Calculated properties

Mg$_3$MnSn$_2$Br$_{18}$ in P$\bar{1}$
functional: r²SCAN
mean bond length at the Mn site for 6-fold coordination: 2.482 Å